[r²SCAN] beta-silicon nitride, germanium replacing nitrogen, defect charge +3, N site with CN = 3, host d(N–Si) = 1.73–1.74 Å (remark: such values missed their lab check): initial-state N 1s BE shift vs. the perfect crystal (avg. of 2 atoms, 2.4 Å from defect center) = 2.86 eV, initial-state N 1s BE shift vs. the perfect crystal (avg. of 2 atoms, 2.7 Å from defect center) = 1.61 eV, initial-state N 1s BE shift vs. the perfect crystal (avg. of 2 atoms, 3.0 Å from defect center) = 1.51 eV, N 1s binding energy shift relative to defect-free bulk in the initial-state approximation (single atom 3.2 Å from the defect centre) = 2.22 eV, N 1s binding energy shift relative to defect-free bulk in the initial-state approximation (single atom 3.3 Å from the defect centre) = 1.84 eV, N 1s binding energy shift relative to defect-free bulk in the initial-state approximation (single atom 3.5 Å from the defect centre) = 1.29 eV
[r²SCAN] hexagonal gallium nitride, interstitial hydrogen, q = -1 (remark: such values missed their lab check): initial-state N 1s BE shift vs. the perfect crystal (avg. of 3 atoms, 2.3 Å from defect center) = -0.54 eV, initial-state N 1s BE shift vs. the perfect crystal (avg. of 3 atoms, 2.4 Å from defect center) = -0.78 eV